formula; space group; case; method; remark; result
(-111) face of bare monoclinic HfO2; -; ordered monolayer of the carboxylic acid C13H10O2 (R-COOH → RCOO* + H*, R = biphenyl-4-yl, H* on a surface anion); optB88-vdW on rev-vdW-DF2 geometries; this kind of calculation missed its lab check; surface coverage giving the lowest energy per molecule, out of 2.29 and 4.58 2.29 molecules/nm²
W segregated at the Σ5 (310)[001] symmetric tilt grain boundary in fcc Cu; -; areal solute density 1/0.81 nm⁻²; r²SCAN; only its sign was checked against measurements; "Rice-Wang strengthening energy per solute atom (positive = strengthening, negative = embrittling), solute in its most stable site on either fracture surface 0.32 eV; solute-induced change in work of separation, with the solute at its most stable site on either fracture surface 0.06 J m-2"
reaction 6 Al(C2H5)3(g) + 1/2 [ScI3]2(g) → Al3Sc(s) + 3 Al(C2H5)2I(g) + 12 C2H4(g) + 6 H2(g); -; -; RPBE//rev-vdW-DF2; this method missed its lab check, putting depositions too far uphill; "ΔE_rxn (electronic) 9.09 eV; ΔG_rxn (200 °C, each gas at 1 bar) -1.47 eV; ΔG_rxn (300 °C, each gas at 1 bar) -3.32 eV; ΔG_rxn (400 °C, each gas at 1 bar) -5.16 eV"
AlN; P63mc; wurtzite structure, in tension along [0001], other stresses relaxed; HSE06 on r2SCAN geometries; on a coarse k-mesh that may miss the band edges; Eg at the highest stress reached with r2SCAN 3.74 eV
Ge dangling bond with two Ge and one O back bonds near the Ge(001)/SiO2 interface; -; 0.6 Å into the Ge from interface 1, total charge +1, reaction: Ge-H + H on an anion → bare Ge + H2; HISS; "one path at one site in one model; not checked against measurements"; E(initial) w.r.t. isolated neutral DB + gas-phase H2 + hole at E_VBM(Ge) -1.34 eV
Hf0.5Zr0.5O2 in the monoclinic P21/c structure, cation sublattice 6.25% occupied by W and 3.12% vacant to compensate the dopant charge; -; zero pressure, one Zr15Hf14W2O64 SQS; HSE; not checked against measurements; "shortest pseudocubic lattice parameter 5.133 angstrom; intermediate-length cell edge in the pseudocubic setting 5.160 angstrom; maximum pseudocubic lattice parameter 5.316 angstrom"
polar orthorhombic (Pca21) ZrO2 with N on 1.56% of the anion sites and F on 1.56% of the anion sites; -; fully relaxed Zr32O62NF supercell; GGA-PBEsol; not checked against measurements; tr(ε∞)/3 5.54
InGaZnO4 in the amorphous phase; -; "O atom (of a hydroxyl; neighbours Zn at 1.99 Å (which has 5 O), Ga at 2.01 Å (5 O), Zn at 2.25 Å (4 O); H at 0.989 Å; 0.99 Å from the defect) at interstitial H (charge +1; as a hydroxyl; nearest metals Ga at 2.5 Å, Zn at 2.5 Å, Zn at 2.7 Å, Ga at 2.7 Å and Ga at 2.8 Å), spectral broadening 1 eV, measured ZnO peak used as the energy calibration standard"; r2SCAN with a full core hole; "such values missed their lab check; a learned potential made the glass; includes a lasting rearrangement of the glass"; "oxygen K-edge XAS onset (0.25 Mb cross-section threshold) 533.72 eV; centre of gravity of the oxygen K-edge X-ray absorption spectrum over 528–548 eV 539.69 eV; energy of the 1st of 2 peaks in the oxygen K-edge X-ray absorption spectrum 536.6 eV; O K-edge photoabsorption peak location (no. 2 of 2) 538.9 eV"